Calculated properties

Calculations on CrHfN$_3$Ti (space group Imm2) with PBE yield a density of states within about 0.4 eV of the Fermi level of 0.375 states/eV per atom, a spin polarisation near the Fermi level of -13.75 % and a largest spin moment on one atom of 2.371 μB.

With LDA, we obtain for Al$_6$CoNi$_2$ (space group P-31m) a density of states within about 0.4 eV of the Fermi level of 0.579 states/eV per atom.

With PBE, we obtain for mercury incorporated on the aluminum sublattice (Hg$_{\mathrm{Al}}$) (next to 3 Al and 3 Mg) in Al$_2$BaMg$_2$ (space group Cm) (site fraction 1/12) a density of states within about 0.4 eV of the Fermi level of 0.578 states/eV per atom.

With r²SCAN, we obtain for silver incorporated on the rhenium sublattice (Ag$_{\mathrm{Re}}$) in ReSiTi (space group P31m) (site fraction 1/9) a density of states within about 0.4 eV of the Fermi level of 0.314 states/eV per atom.

Calculations on iron incorporated on the nickel sublattice (Fe$_{\mathrm{Ni}}$) in Cu$_3$Ni (space group Fm-3m) (site fraction 1/8) with PW91 yield a density of states within about 0.4 eV of the Fermi level of 0.563 states/eV per atom, a spin polarisation near the Fermi level of -12.99 %, a net spin moment of the cell of 2.236 μB and a largest spin moment on one atom of 2.655 μB.

Calculations on Si$_4$TaTi (space group C2) with PBE yield a density of states within about 0.4 eV of the Fermi level of 0.408 states/eV per atom.

With MS2, we obtain for ordered Ba$_{0.5}$Sr$_{0.5}$NbO$_3$ (space group P4/mmm) a density of states within about 0.4 eV of the Fermi level of 0.247 states/eV per atom.

Calculations on phosphorus incorporated on the nitrogen sublattice (P$_{\mathrm{N}}$) (next to 3 Hf and 3 Ti) in CHf$_2$N$_3$Ti$_2$ (space group R-3m) (16.7% P-doped) with PBEsol yield a density of states within about 0.4 eV of the Fermi level of 0.325 states/eV per atom.

Calculations on CaSi$_4$ (space group Fmmm) with PBE yield a density of states within about 0.4 eV of the Fermi level of 0.364 states/eV per atom.

Calculations on Ge substituting for Al (4-fold site) in RuCuAl4 (space group R-3m) (1 in 16) with PBEsol yield a density of states within about 0.4 eV of the Fermi level of 0.360 states/eV per atom.

With optB88-vdW, we obtain for arsenic incorporated on the selenium sublattice (As$_{\mathrm{Se}}$) (next to 3 Mo) in MoSe$_4$Ta (space group P-6m2) (site fraction 1/16) a density of states within about 0.4 eV of the Fermi level of 0.458 states/eV per atom.

Calculations on AsInSb$_2$Se$_2$Te$_4$ (space group Imm2) with PBEsol yield a density of states within about 0.4 eV of the Fermi level of 0.539 states/eV per atom.

With PBEsol, we obtain for nitrogen incorporated on the carbon sublattice (N$_{\mathrm{C}}$) in CGe$_2$Si$_3$ (space group P3m1) (at a (0001) biaxial strain of +2.25% (ordered structure's axes), site fraction 1/4) a density of states within about 0.4 eV of the Fermi level of 0.132 states/eV per atom.

With vdW-DF-cx, we obtain for antimony incorporated on the bismuth sublattice (Sb$_{\mathrm{Bi}}$) in BiPd (space group P6$_3$/mmc) (25% Sb-doped) a density of states within about 0.4 eV of the Fermi level of 0.472 states/eV per atom.

With PBEsol, we obtain for a neutral palladium-site vacancy (V$_{\mathrm{Pd}}$) in AuPd (space group R-3m) (in-plane biaxial strain of -0.5%, (0001) orientation (pseudocubic {111}), 32-atom simulation cell) (remark: doubtful) a density of states within about 0.4 eV of the Fermi level of 0.672 states/eV per atom.

Calculations on YRu2Si2 (space group I4/mmm) with r2SCAN+SOC yield a density of states within about 0.4 eV of the Fermi level of 0.441 states/eV per atom.